DFT results

r2SCAN+rVV10 gives a Ge dangling bond back-bonded to three Ge atoms near the GeO<sub>2</sub>/Ge(111) interface (0.9 Å into the Ge from interface 2, total charge 0, reaction: Ge• + H2 → Ge-H + H) (remark: one path at one site in one model; not checked against measurements) a reaction energy from separated reactants to separated products of 1.51 eV.